Simulation summary

InAs0.889Sb0.111 (F-43m), randomly mixed alloy / HSE06 / computed band gap with spin-orbit coupling 0.23 eV / computed gap bowing 0.67 eV / bowing with spin-orbit coupling 0.74 eV
Y6AsP2Te3 (10-1) (C2/m), top layer 3 Y, then AsP2Te3 / r2SCAN+rVV10 / surface energy 0.78 J/m²
rutile tin dioxide, F–vacancy pair moving on the O sublattice, q=+1 / RPA+ on HSE06's orbitals (remark: The lowest form has the vacancy as far from the guest as the definition allows, so they may repel, and be kept together only by the definition; In r2SCAN, at the highest saddle, a mostly filled level lies 0.13 eV above the host's conduction edge, so with that method's gap the defect may not hold this charge there; r2SCAN's value in the smaller cell, where this and the later corrections are taken, differs from the larger cell's by 0.21 eV; HSE06's own value at that k-point differs by 0.89 eV from that with the cell's usual sampling, so the defect's levels disperse or its state differs; The program warned of gap_may_close; this method missed its lab check) / migration barrier (in all three dimensions) 2.72 eV
Ag2InBSe4 (110) (I-4), top layer Se, then AgIn, from the bulk band edges / r²SCAN / ionization energy 5.51 eV
C14 Laves phase BaMg2 (10-10), top layer Ba2Mg, then 2 Mg / r²SCAN / tensile surface stress averaged over directions 0.4 N/m
dolomite-type MgSn(BO3)2, point defect Be_B, Δμ at the growth limit of lowest defect ΔH_f / r2SCAN with HSE06 band edges / formation energy with Fermi level at valence band top (charge +3) 1.17 eV / formation energy with Fermi level at valence band top (charge +2) 1.07 eV / formation energy with Fermi level at valence band top (charge 0) 2.12 eV / formation energy with Fermi level at valence band top (charge -1) 4.12 eV
Sc3SbO7 (110) (C2221), top layer half a plane of O, then O, O, 2 Sc, 2 Sc, O, O, 2 O and 2 O, from the bulk band edges / r²SCAN / ionization energy 7.11 eV
NbRh (100) (P2/m), top layer half a plane of Rh, then NbRh / r²SCAN / surface energy 2.39 J/m²
Pb0.5Sc0.5S (Fm-3m), randomly mixed alloy / r2SCAN+rVV10 (remark: The cell didn't keep the structure that is given, since its atoms moved up to 1.8 Å from their sites and it was strained by 10%, so its values are those of a distorted form) / mean lengths of the given structures bonds (Pb–S) 3.39 Å / mean lengths of the given structures bonds (Sc–S) 2.76 Å
monoclinic HfO2 (P21/c), Sn on Hf's site next to interstitial H / r²SCAN / binding energy (positive if they attract) (Sn_Hf(0) + H_i(+1) → Sn_Hf–H_i(+1)) 0.07 eV / binding energy (positive if they attract) (Sn_Hf(0) + H_i(-1) → Sn_Hf–H_i(-1)) 0.10 eV / binding energy (positive if they attract) (Sn_Hf(-2) + H_i(-1) → Sn_Hf–H_i(-3)) -0.14 eV
PtCuSn2 (0001) (P-3m1), top layer half a plane of Cu, then Sn / r²SCAN / surface energy 1.23 J/m²
beta-silicon nitride, P_Si–H_i center / HSE06 / binding energy (positive if they attract) (Fermi level at the valence band's top) -0.63 eV / binding energy (positive if they attract) (Fermi level at mid-gap) 0.55 eV / binding energy (positive if they attract) (between neutral defects) 3.46 eV